Computed values

r²SCAN predicts that a neutral copper-site vacancy (VCu) in Cu2Te2Se (No. 2) (Cu-rich conditions) has a defect formation energy of -0.02 eV.
r²SCAN gives a neutral nitrogen-site vacancy (VN) in WLiN2 (No. 194) (N-rich conditions) a defect formation energy of -1.05 eV.
r²SCAN gives a neutral sulfur-site vacancy (VS) in InCuNd2S5 (No. 62) (S-rich conditions) a defect formation energy of 2.48 eV.
r²SCAN predicts that a neutral nitrogen-site vacancy (VN) in TiLi2N2 (No. 142) (N-rich conditions) has a defect formation energy of 4.40 eV.